Simulation summary

Q: What does r2SCAN give for Ba2CoMoO6 [Fm-3m] (at 5 GPa)?
A: The total magnetic moment per atom is 0.3 μB/atom.

Q: What does PBEsol give for the cobalt nickel silicide Co₅NiSi₃ [Amm2] (lattice parameters set to Pt₅NiSi₃ values)?
A: The total magnetic moment per atom is 0.6 μB/atom.

Q: What does PBE give for intermetallic Fe₅Co₃ [Cmmm] (biaxial ε∥ = -0.75%, (001) plane)?
A: The total magnetic moment per atom is 2.2 μB/atom.

Q: What does PBEsol give for intermetallic TiCoNiAl [P4mm]?
A: The total magnetic moment per atom is 0.0 μB/atom.

Task: estimate the PW91 result for LaMnZn2 [P4/mmm] (spins ferromagnetic).
Answer: total magnetic moment per atom 0.8 μB/atom

Task: estimate the r2SCAN result for the magnesium copper oxide MgCuO₂ [Pm].
Answer: total magnetic moment per atom 0.2 μB/atom

Task: estimate the r2SCAN result for the cesium iron oxide Cs₃Fe₂O₄ [Cmcm].
Answer: total magnetic moment per atom 0.8 μB/atom

Task: estimate the PBEsol result for Ba2MnMoO6 [P4/mmm].
Answer: total magnetic moment per atom 0.3 μB/atom